Simulation summary

| Formula | Symmetry | Case | Theory | V/N [Å^3/atom] |
|---|---|---|---|---|
| GaAl$_{3}$N$_{3}$P | No. 38 | at p = 1.5 GPa | r2SCAN+D3(BJ) | 12.6 |
| KBrI$_{2}$ | No. 194 | - | LDA | 52.0 |